{"compound": "Mo3Si4", "space_group": "I4/mmm", "system": "(112) surface", "method": "r2SCAN", "work function [eV]": 4.15}
{"compound": "Ti6Fe7Al16", "space_group": "Fm-3m", "system": "(100) surface", "method": "r2SCAN", "work function [eV]": 4.28}
{"compound": "CaNi3Zn2", "space_group": "Cmmm", "system": "(110) surface, no spin", "method": "r2SCAN", "work function [eV]": 3.02}
{"compound": "ThRuSi2", "space_group": "P21/m", "system": "(111) surface", "method": "r2SCAN", "work function [eV]": 4.05}
{"compound": "Fe8Co2Ga", "space_group": "C2/m", "system": "(50-1) surface", "method": "r2SCAN", "work function [eV]": 3.87}
{"compound": "Ni", "space_group": "Fm-3m", "system": "(100) surface", "method": "r2SCAN", "work function [eV]": 4.96, "observed": "work function = 4.9 eV ((100) face)"}
{"compound": "Zr5Rh", "space_group": "Cmcm", "system": "(101) surface", "method": "r2SCAN", "work function [eV]": 3.89}
{"compound": "Ti5O2", "space_group": "C2/c", "system": "(22-1) surface", "method": "r2SCAN", "work function [eV]": 3.88}